First-principles data

PBEsol on HSE06 geometries run on corundum (Al2O3), N interstitial, charge +2, spin 1/2, about C1 symmetry, nucleus: Al with 6 O at 1.84 to 2.03 Å, 2.6 Å from the atom with the most spin (remark: a lower, rearranged state exists; the isotropic part lacks core polarization) finished: isotropic ²⁷Al hyperfine coupling a = 22.0 MHz, axial ²⁷Al hyperfine coupling b (A∥ = a + 2b) = 1.92 MHz
DD-PBE0 on HSE06 geometries run on AlN, Al on the N site, charge +3, spin 1/2, about C1 symmetry, nucleus: Al with 4 N at 1.87 to 1.91 Å, 4.68 Å from the atom with the most spin (remark: this charge is never the stable one; the isotropic part lacks core polarization) finished: isotropic ²⁷Al hyperfine coupling a = 24.3 MHz, axial ²⁷Al hyperfine coupling b (A∥ = a + 2b) = 2.02 MHz